First-principles data

Formula	Space group	Theory	Result
Y(NO3)3	P21/c	r²SCAN+rVV10	mean atoms-in-molecules (AIM) charge on Y 2.33 e; mean atoms-in-molecules (AIM) charge on N 0.90 e; mean atoms-in-molecules (AIM) charge on O -0.56 e
Tl2BiAuBr6	P1	r²SCAN+rVV10	mn* at 18° to the bc-plane normal 0.55 m₀; conduction-band effective mass at 8° to the b direction 0.94 m₀; effective electron mass at 20° to the [1−1−1] direction 1.7 m₀